Mg2VN3 (Cmc21, no. 36), N interstitial, at the chemical potential limit most favorable to the defect / r2SCAN with HSE06 band edges / formation energy E_f of the defect with charge +1 for a Fermi level at the top of the valence band 2.57 eV / formation energy E_f of the defect with charge 0 for a Fermi level at the top of the valence band 3.38 eV / formation energy E_f of the defect with charge -1 for a Fermi level at the top of the valence band 5.81 eV
CaFe3O5 (001) surface (Cmcm, no. 63), CaO termination above O and, on the other side, O termination above Fe / r2SCAN+U / γ_avg 1.43 J/m2 / isotropic part of the mean tensile surface stress -1.2 N/m
57R-SiC (10-14) surface, Si (out of Si2C) termination above a half layer of C, Si (out of SiC2), C, a half layer of Si4C4, Si, SiC, C (out of SiC), Si (out of SiC), C, Si3C4 (out of Si4C4) and Si, from the bulk band edges / r2SCAN / conduction band minimum below the vacuum level 3.5 eV [experiment: SiC (4H, P63mc): electron affinity = 3.7 eV]
La3CrN5 (100) surface (I4/mcm, no. 140), La termination above 2 N, from the bulk band edges / r2SCAN (remark: The ionisation energy lies outside the usual range, so it may be wrong) / ionization potential 1.7 eV
Sc3Mg2In (P-3m1, no. 164), dilute Cu solute / r2SCAN (remark: it replaces Mg) / enthalpy of solution at saturation 0.36 eV / relaxation volume ΔV_rel -11.5 Å³ per solute atom
Pr5Sn3 (0001) surface (P63/mcm, no. 193), a half layer of Pr termination above Pr3Sn3 / r2SCAN / WF 2.7 eV
CuPdSbS3 (P212121), Mg on Cu's site / DD-RSH-CAM (remark: further charges may be stable) / donor level (0/1+) above E_v 1.41 eV / donor level (0/1+) below E_c 0.02 eV
wurtzite AlN (P63mc), B on Al's site next to C on N's site / HSE06 / transition level (0/2+) above E_v 1.13 eV / transition level (0/2+) below E_c 4.47 eV / acceptor level (1-/0) above E_v 2.00 eV / acceptor level (1-/0) below E_c 3.60 eV
NaW2O5(AsO4) (P212121, no. 19), N-on-O substitution, Wyck. 4a, frac. coords. 0.1 0.75 0.2 / r2SCAN with HSE06 band edges (remark: further charges may be stable) / transition level (1-/3+) above E_v 1.74 eV / transition level (1-/3+) below E_c 1.48 eV
Ba2Ta15O32 (R-3, no. 148), neutral Ta vacancy, Wyckoff position 18f (0.02, 0.21, 0.53), in the Ta-rich limit / r2SCAN / ΔE_f 2.3 eV
Ba2P2S6 (P21/c, no. 14), H interstitial, at the chemical potential limit most favorable to the defect / r2SCAN+rVV10 with HSE06 band edges / formation energy E_f of the defect with charge +1 for a Fermi level at the top of the valence band -0.28 eV / formation energy E_f of the defect with charge 0 for a Fermi level at the top of the valence band 2.41 eV / formation energy E_f of the defect with charge -1 for a Fermi level at the top of the valence band 4.25 eV
Ag2HgSnS4 (101) surface (I-42m, no. 121), a half layer of Hg termination above S, from the bulk band edges / r2SCAN+rVV10 / conduction band minimum below the vacuum level 5.3 eV
Pr2(HPO3)3·H2O (P21/c), C on O's site, site 4e at 0.34 0.12 0.8 / HSE06 (remark: 4f levels left out) / donor level (0/1+) above E_v 3.09 eV / donor level (0/1+) below E_c 4.34 eV / transition level (2-/0) above E_v 4.60 eV / transition level (2-/0) below E_c 2.83 eV
La3InO6 (Cmc21, no. 36), O vacancy, 8b site (0.16, 0.01, 0.27) / r2SCAN with HSE06 band edges (remark: further charges may be stable) / zero-phonon line energy E_ZPL for capture of a hole by the defect with charge +1 3.45 eV / Franck–Condon relaxation energy on hole trapping by the +1 charge state 0.84 eV / mean energy of the phonons coupled to hole capture by a centre of charge +1 41 meV / lower limit of the Huang-Rhys parameter for hole capture at q = +1 20.2 / classical barrier height E_b for nonradiative h⁺ capture at q = +1 2.03 eV / free-to-bound emission peak (radiative hole capture, initial q = +1) 2.61 eV
altaite (PbTe), Li-on-Pb substitution, at the chemical potential limit most favorable to the defect / r2SCAN+rVV10 with HSE06 band edges / formation energy E_f of the defect with charge +1 for a Fermi level at the top of the valence band 1.12 eV / formation energy E_f of the defect with charge 0 for a Fermi level at the top of the valence band 0.52 eV / formation energy E_f of the defect with charge -1 for a Fermi level at the top of the valence band 0.52 eV
MgTiIrAl (F-43m), (100) surface, ending in half a plane of TiAl over MgIr, from the bulk band edges / HSE06 / ionization potential 3.5 eV
LaMgGe (P4/nmm), (101) surface, ending in La over Mg / r2SCAN / mean in-plane tensile surface stress 1.1 N/m
BaCu2Se2 (Pnma), interstitial Cu / r2SCAN with HSE06 band edges / unpaired electron number in the q = +1 state 0.00 / unpaired electron number in the q = 0 state 1
InGeTe3 (R-3, no. 148) / HSE06 / calculated monolayer band gap 1.62 eV
Bi2Si3O9 (P63/m, no. 176), Sn-on-Bi substitution / r2SCAN with HSE06 band edges / photoluminescence linewidth at 300 K for recombination of a conduction-band electron with the defect in charge state 0 0.70 eV
YCu6O8 (Fm-3m), dilute Ti solute / r2SCAN (remark: it replaces Y; with a chemical potential of -8.09 eV for the replaced atom) / solution energy relative to the elemental solute -7.27 eV
Mg2AsN3 (Cmc21), Al on Mg's site, in equilibrium with the phases into which the crystal would decompose / r2SCAN with HSE06 band edges / formation energy E_f of the defect with charge +1 for a Fermi level at the top of the valence band -1.16 eV / formation energy E_f of the defect with charge -1 for a Fermi level at the top of the valence band 6.05 eV
AgZn2AlS4 (I-42m, no. 121), Li-on-Zn substitution, at the chemical potential limit most favorable to the defect / r2SCAN with HSE06 band edges / formation energy E_f of the defect with charge +1 for a Fermi level at the top of the valence band 1.53 eV / formation energy E_f of the defect with charge 0 for a Fermi level at the top of the valence band 0.74 eV / formation energy E_f of the defect with charge -1 for a Fermi level at the top of the valence band 1.45 eV
cubic Y2O3 (Ia-3, no. 206), Zn-on-Y substitution / HSE06 / defect magnetic moment μ in the q = 0 state 1 Bohr magnetons / defect magnetic moment μ in the q = -1 state 0 Bohr magnetons